First-principles data

Task: estimate the DD-RSH-CAM result for Li at an interstitial site in bixbyite In₂O₃ in Ia-3 (remark: a lower state may be missing; this method missed its lab check).
Answer: most positive stable charge 1 e and lowest stable charge state q 0.00 e

Q: What does r2SCAN with HSE06 band edges give for B at an interstitial site in monoclinic HfO₂ (remark: a lower state may be missing; a further charge may be stable)?
A: The most positive stable charge is 3 e and the lowest stable charge state q is -1 e.